Within r2SCAN on r2SCAN+rVV10 geometries, the reaction Si-Si + CH3OH → Si-OCH3 + H-Si of one molecule with one Si-Si bond in hydrogenated a-Si containing 10 atomic percent hydrogen (represented by H12Si108) (at one representative 2.38 Å bond, attacked Si coordinated to 4 Si, leaving Si coordinated to 4 Si at 96°, 110° and 131° to that bond) (remark: not checked against measurements; a learned potential made the glass; some cells of the glass have a lower form) is found to have an encounter complex energy relative to the infinitely separated molecule and glass of 0.25 eV.
Within ωB97M-V/SMD//B3LYP-D4, Si–Si bond oxidation by H2O2 in water (SiF3-Si(SiH3)(GeH3)2 cluster model of SiGe) (with 3 extra water molecules treated explicitly, 1 mol L⁻¹ etchant, oxidation via a multistep mechanism) (remark: this method missed its lab check) is found to have a reactant-complex free energy at 25 °C, referenced to the free reactants of 28.4 kJ/mol, a first transition-state free energy with respect to infinitely separated reactants (silicon–oxygen bond formation and hydrogen transfer, 25 °C) of 36.7 kJ/mol, a Gibbs free energy of the intermediate (adduct) relative to the separated reactants at 25 °C of 31.5 kJ/mol, a Gibbs energy of the second transition state relative to the separated reactants (2 Si-O bonds form, Si-Si breaks, O-O breaks and H transfer, 25 °C) of 65.1 kJ/mol and a ΔGPC relative to isolated reactants (T = 25 °C) of -489.6 kJ/mol.
antipolar o-HfO2 (Pbca) with 6.25% Gd cation substitution compensated by 1.56% vacancies on the O sublattice (in-plane cell vectors of the polar phase's (111) plane scaled by -2% biaxial strain, own orientation of lowest energy, one special quasi-random Hf30Gd2O63 cell) was studied in r2SCAN+rVV10, where its average Bader charge of Gd equals 2.20 e, its average Bader charge of Hf equals 2.72 e and its average Bader charge of O equals -1.36 e.
the aqueous oxidation of the Si-C bond of Si(OH)F2-CH3 (a cluster model of a low-k organosilicate) by H2O2 (3 further explicit waters, etchant at 1 mol/L, multistep oxidation) was studied in DLPNO-CCSD(T)/CBS//B3LYP-D4 plus ωB97M-V/SMD solvation (remark: this method missed its lab check), where its reactant-complex free energy at 25 °C, referenced to the free reactants equals 27.8 kJ/mol, its Gibbs free energy of the intermediate (adduct) relative to the separated reactants at 25 °C equals 69.9 kJ/mol, its ΔG‡_TS2 vs. infinitely separated reactants, C-O formation, Si-C and O-O scission, H transfer, 25 °C equals 142.6 kJ/mol and its ΔGPC relative to isolated reactants (T = 25 °C) equals -316.4 kJ/mol.
Within rev-vdW-DF2, Si2H6(ads) → SiH3SiH2(ads) + H(ads) on Mo(110) at a F precoverage of 7.1 nm⁻² (A = 1.12 nm²) (remark: not checked against measurements; the layer rearranges into a higher form than its reference, and a lower one may exist; an adsorbate has partly split; an adsorbed state may be short-lived; it may split as it lands) is found to have a reaction energy at infinite separation of the adsorbed species of -0.05 eV.
the reaction SiH3N(CH3)2* → N(CH3)2* + SiH3* on Si-terminated NbSi2(10-12) precovered with 9.1 Cl per nm² (1.53 nm² cell) was studied in optB88-vdW//rev-vdW-DF2 (remark: the same calculation in rev-vdW-DF2 missed its lab check on clean surfaces' barriers; the layer has a lower arrangement that the search missed; the surface itself rearranges; the layer rearranges into a higher form than its reference, and a lower one may exist; the search may have missed a lower arrangement of the layer; may include a further rebuilding of the surface), where its transition-state energy relative to the gas-phase reactant equals 0.87 eV.
the reaction of H3PO4 with GaCl2(H2O)–NH2 (model compound for GaN) that cleaves the Ga–N linkage in aqueous solution (3 additional explicit water molecules, 1 M etchant, pathway in which the metal first binds the incoming group) was studied in r2SCAN-D4/SMD//B3LYP-D4 (remark: this method missed its lab check; the metal has fewer neighbors than in many solids, so may react far more easily than its film; the metal may hold too few waters; ωB97M-V's barriers on metals are below measured ones), where its Gibbs free energy barrier at 25 °C (largest rise from the reactants or any preceding minimum) equals 44.9 kJ/mol and its log10 k (Eyring, per bond, k in s⁻¹, 25 °C, 1 M etchant) equals 4.9.
initially bare CoSi2(111), ending in a Si-Co-Si trilayer, after adsorbing 24.6 O per nm² (1.10 nm² cell) was studied in r2SCAN+rVV10 (remark: a rebuilt layer, which a real surface needn't reach; from a provisional projection; the slab may be too thin), where its pre-modification mean ICOHP of the back bonds to Co that survive, at surface Si that becomes bonded to 1 added O equals -1.81 eV and its mean ICOHP of the intact Si–Co back bonds after modification, for surface Si bonded to 1 added O equals -2.29 eV.
polar orthorhombic (Pca21) ZrO2 with Al on 3.12% of the cation sites and H on 1.56% of the anion sites (stress-free, one quasi-random Zr31AlO63H cell) was studied in PBEsol, where its one third of the trace of the static dielectric tensor at fixed strain equals 26.3, its static relative permittivity εr along the long axis a at constant strain equals 22.2, its ε22^S (static) equals 28.7 and its polar-axis (c) static dielectric constant, strain-clamped equals 27.9.
Within LAK with a full core hole on r2SCAN geometries, an O atom (neighbours Ga at 1.87 Å (which has 4 O), Ga at 1.88 Å (4 O), Ga at 1.91 Å (4 O)) in amorphous GaZnO_x (Ga/Zn = 1/2) (defect-free, melt-quenched sample 3, broadened by 1 eV, energy scale aligned to the experimental peak of ZnO) (remark: not checked against measurements; a learned potential made the glass) is found to have an O K-edge absorption intensity at the top of peak 1 of 2 (as a cross section) of 1.41 Mb and an O K-edge XAS intensity at the top of peak 2 of 2 (as a cross section) of 0.32 Mb.
Within r2SCAN, interstitial H in amorphous In2O3 (in cells of 150 atoms) (two H–In bonds (1.80 Å, 2.20 Å), first O neighbour of H at 2.61 Å, defect in the -1 charge state) (remark: a learned potential made the glass; this method's wavenumbers just missed their lab check) is found to have a frequency of the highest harmonic H mode of 1488 cm-1 and a Bader charge on H of -0.42 e.
cyclo[C(CH3)(SiI)CHCHCHCH]* splitting into cyclo[C(CH3)(Si)CHCHCHCH]* and I* on Si-terminated HfSi(210) (lattice axes b < c < a) was studied in rev-vdW-DF2 (remark: this method missed its lab check; no saddle, as the path falls straight to the products), where its ΔE_max of the proposed path vs. adsorbed reactant equals 0.26 eV.
the surface reaction CoH(PF3)4(ads) → CoH(PF3)3(ads) + PF3(ads) on Co/Si-terminated CoSi(100) with preadsorbed Si at a coverage of 15.4 nm⁻² (A = 1.56 nm²) was studied in r2SCAN+rVV10//rev-vdW-DF2 (remark: the same calculation in rev-vdW-DF2 missed its lab check on clean surfaces' barriers; the layer is metastable; a lower path, on which other bonds change too, may exist; the slab's lower magnetic state isn't used), where its intrinsic activation energy of the surface step, from the adsorbed reactant equals 1.76 eV, its transition-state energy relative to the separately adsorbed products equals 2.19 eV and its transition-state energy relative to the gas-phase reactant equals 1.05 eV.
aqueous F⁻-induced Si–Si bond cleavage in SiH3–SiH3, a cluster model for silicon (microsolvated by 2 extra waters, 1 mol/L etchant, associative route) was studied in LC-ωPBE-D3(BJ)/SMD//B3LYP-D4 (remark: this method missed its lab check; no saddle was found, so a constrained structure stands in for it), where its Gibbs free energy of TS3 (Si-O bond formation) relative to the separated reactants at 25 °C equals 96.9 kJ/mol.
atomic N adsorbed on β-Si3N4(10-10) with 4.5 NH2 and 4.5 NH per nm² (0.76/nm² coverage) was studied in r2SCAN+rVV10 (remark: at best metastable, as a reacted form is lower in r2SCAN+rVV10; a bond of the surface opens), where its shortest N-Si bond length between adsorbate and surface equals 1.73 Å and its d(N_ads–N_surf), shortest equals 1.37 Å.
An O atom (bonded to 1 In and 2 Ga at 1.84 to 2.09 Å) in amorphous InGaO_x (In/Ga = 1/2) (quenched sample no. 4, free of defects) was studied in r2SCAN (remark: such values missed their lab check; a learned potential made the glass), where its ¹⁷O quadrupolar coupling constant C_Q equals 4.87 MHz and its asymmetry ηQ of the quadrupole coupling tensor equals 0.54.
an individual Co atom on the (110) surface of Ir was studied in r2SCAN+rVV10 (remark: this method missed its lab check on metal adatoms; the program warned about an electronic state; the slab's magnetism may be an artefact), where its Ead, free-atom reference (negative for exothermic adsorption) equals -5.010 eV.
Within r2SCAN, a P-on-Si substitution neighboring a Cl-on-C substitution in 4H-SiC (lowest-energy configuration for each charge state) (remark: not checked against measurements) is found to have a minimum principal component of the elastic dipole tensor, charge state +2, Fermi level at the valence band maximum (positive for expansion) of 7.3 eV, an intermediate principal value of the elastic dipole tensor (positive = expansive) for charge state +2, Fermi level at the VBM of 15.7 eV and a P_max(q = +2, EF = E_VBM), largest eigenvalue of the elastic dipole tensor (positive = expansion) of 23.3 eV.
An In atom (bonded to 6 O at 2.05 to 2.32 Å) in amorphous InGaO_x (In/Ga = 2/1) (quenched sample no. 6, free of defects) was studied in HSE06 on r2SCAN geometries (remark: such values missed their lab check, which had only other elements; a learned potential made the glass; the sign means little, as η is near 1), where its nuclear quadrupole interaction constant C_Q(¹¹⁵In) equals 301 MHz.
a single Ru adatom at a close-packed step on the Ni(100) surface was studied in transition-state theory on r2SCAN+rVV10 with RPBE's prefactor (remark: this method missed its lab check on barriers; the adatom is metastable, as it's lower once it enters or rearranges the surface), where its rate constant k(25 °C) per path for terrace hops equals 0.012 s⁻¹, its rate constant k(100 °C) per path for terrace hops equals 9.0 s⁻¹, its rate constant k(250 °C) per path for terrace hops equals 18000 s⁻¹ and its rate constant k(400 °C) per path for terrace hops equals 1.2e+06 s⁻¹.
Within r2SCAN, an In atom (bonded to 6 O; 3.81 Å from the defect) at an O vacancy (charge +2; the missing O was bonded to 2 In, 1 Ga and 1 Zn; nearest metals In at 2.0 Å, Ga at 2.1 Å, In at 2.6 Å, Zn at 2.8 Å and Zn at 3.2 Å) in a-In–Ga–Zn–O with cation ratio In:Ga:Zn = 3:1:2 (remark: not checked against measurements; a learned potential made the glass; includes a lasting rearrangement of the glass; without the cell's charged background, about 0.2 eV higher per unit of positive charge; with the core hole its sign may differ) is found to have an initial-state ΔBE(In 1s) vs. the In mean in the defect-free film of 0.30 eV and an initial-state In 1s core-level shift (CLS) from the same atom's binding energy in the pristine structure of 0.19 eV.
Within r2SCAN+rVV10//rev-vdW-DF2, atomic H adsorbed on Al-terminated θ-CuAl2(001) precovered with 2.2 dmap per nm² (1.83 nm² cell, dmap: 1-dimethylamino-2-propoxide) (remark: the same calculation in rev-vdW-DF2 missed its lab check on clean surfaces; the surface itself rearranges) is found to have a reaction energy of formation from gaseous H2 of -0.30 eV.
Within PBEsol at r2SCAN's lattice, a Si-on-Y substitution neighboring a Ca-on-Y substitution in bixbyite Y2O3 (charge state +1, C1 symmetry) is found to have an interatomic distance d_Si–O from the defect Si, averaged over 4 adjacent O atoms of 1.694 Å.
an isolated slab with 8 metal-atom layers built from bulk ferroelectric Pca21 Hf0.5Zr0.5O2 in the (010) orientation (spontaneous polarization along c, Hf/Zr/Hf/Zr plane sequence, top and bottom surfaces each with 2 H2O added per 27 Å²) was studied in r2SCAN+rVV10 (remark: not checked against measurements), where its diagonal component of the surface stress tensor along the 5.06 Å cell edge (tension positive) equals -1.12 N/m, its surface stress component perpendicular to the 5.06 Å axis (positive in tension) equals -1.57 N/m and its magnitude of the surface stress fxy (x along the 5.06 Å cell edge) equals 0.13 N/m.
Be diffusing by the vacancy mechanism in TiN (Fm-3m) (replacing nitrogen, with a nitrogen-site vacancy as its partner) was studied in r2SCAN, where its Bader charge of Be in the lowest-energy configuration equals -0.55 e, its magnetic moment of the beryllium atom in the minimum-energy configuration equals 0 μ_B, its defect-induced volume change upon relaxation, lowest-energy state equals 4.5 Å^3 and its d_min(Be-Ti) in the lowest-energy configuration equals 2.13 Å.
Within rev-vdW-DF2, the reaction NH3* → NH2* + H* on Rh(211) precovered with 1.7 (Cp) per nm² (1.78 nm² cell) (remark: this method missed its lab check on clean surfaces' barriers; the search may have missed a lower arrangement of the layer) is found to have an intrinsic activation energy of the surface step, from the adsorbed reactant of 0.82 eV and a transition-state energy relative to the separately adsorbed products of 1.32 eV.
The reaction O-Ta(NMe2)4* → O-Ta(NMe2)2(NMeCH2)* + HNMe2 (hydrogen transfer between ligands; following O-H* + Ta(NMe2)5 → O-Ta(NMe2)4* + HNMe2; the grafted Ta is bonded to one O of the surface) on (101)-oriented alpha-cristobalite SiO2 with a silanol number of 4.9 OH/nm2 (all single silanols) (simulation cell of area 1.63 nm²) was studied in r2SCAN+rVV10 (remark: not checked against measurements; a lower path may exist), where its Ea equals 1.59 eV and its Ea,rev (from adsorbed products) equals 0.75 eV.
Within RPBE//r2SCAN+rVV10, the etch step F2(g) → F (on a further Si) + F (on its neighbour Si), with the surface's Si-Si and Si-Si parted, and Si-Si formed (the first reaction of F2 near the Si-Si back bond of (*Si)2(*SiH)SiH) on Si(100)-(2×1):H with one H on each dimer atom (cell area 1.18 nm²) (remark: not checked against measurements) is found to have an energy of reaction, separated reactants to product of -5.22 eV.
Within transition-state theory with Eckart tunneling on r2SCAN-D4//ωB97X-D3(BJ), the gas-phase oxidative addition Rh(C2H4)(acac) + CH3OH → RhH(C2H4)(CH3O)(acac) (acac: acetylacetonate) (remark: the same calculation in ωB97M-V missed its lab check on rates; may be far slower at low pressure) is found to have a log10 k at 100 °C (high-pressure limit, k in cm³ molecule⁻¹ s⁻¹) of -11.0, a log10 k at 200 °C (high-pressure limit, k in cm³ molecule⁻¹ s⁻¹) of -11.8, a log10 k at 300 °C (high-pressure limit, k in cm³ molecule⁻¹ s⁻¹) of -12.3 and a log10 k at 400 °C (high-pressure limit, k in cm³ molecule⁻¹ s⁻¹) of -12.6.
Within HSE06 ΔSCF, an O atom (bonded to 1 Ga at 1.80 Å, 1 In at 2.07 Å and 1 Zn at 2.16 Å; 4.2 Å from the defect's centre; 5.0 Å into the amorphous InGaZnO4 from the interface) at C on O's site with added H (charge +7; 2.8 Å into the amorphous InGaZnO4 from the interface) in a stack of a-Al2O3 on a-InGaZnO4 (remark: atoms' shifts narrowly missed their lab check; one small model of the interface; includes a wider rearrangement of the stack; an unsure alignment; atoms move off their sites) is found to have an O 1s core-electron binding energy shift (ΔCEBE), zeroed at the interior average of the amorphous InGaZnO4 film without the defect of 0.71 eV.
the aqueous conversion of [In(C2HO4)(H2O)5]²⁺ (octahedral, singlet, ligand bound by 1 carboxyl O, protonated at carboxyl O) to [In(C2HO4)(H2O)4]²⁺ (octahedral, singlet, ligand bound by 2 carboxyl O, protonated at carboxyl O) (balanced by liquid water; ligand, in any protonation state: oxalate) was studied in ωB97M-V/SMD//B3LYP-D4 with no outer waters (remark: not checked against measurements), where its standard Gibbs free energy change at 25 °C equals -0.6 kJ/mol.
Within HSE06, a missing arsenic atom near the interface of Al0.25Ga0.75As coherently grown on GaAs(001) (interface 1, 9.2 Å into GaAs, 4×Ga coordination) (remark: one site in one model; the defect moves or rebonds away from this site) is found to have a net spin moment, q = -2 of 1 μ_B, a smallest Ga-Ga interatomic distance across the vacant site (charge state -2) of 2.47 Å and a largest local magnetic moment by Hirshfeld analysis, on Ga, charge state -2 of 0.19 μ_B.